| Crystal | System | Method | Remark | Result |
|---|---|---|---|---|
| β-Si3N4(0001) (NH2: 6.0 nm⁻², NH: 6.0 nm⁻²) | band of the rock of NH2 bonded to Si (the higher in wavenumber of 2 such; 2 modes per cell) at the reacting site after the step Ru(chd)(CO)3 → Ru(chd)(CO)2* + CO (chd = 1,3-cyclohexadiene), 1.5 nm² cell | r2SCAN+rVV10 | not checked against measurements; the product may have lower forms; less sure, as it couples to atoms that were held | infrared intensity (per cell, field normal to the surface) 1.0 km/mol |
| α-cristobalite SiO2(101) with 4.9 single silanols per nm² | band of the O-H stretch of hydrogen-bonded OH bonded to Si (the lower in wavenumber of 2 such; one mode per cell) at the reacting site after the step O-H* + SiMe3(OEt) → O-SiMe2(OEt)* + CH4, 1.6 nm² cell | DFT (PBEsol) | not checked against measurements; the product may have lower forms; rough, from few k-points | infrared intensity (per cell, summed over both in-plane directions) 1000 km/mol |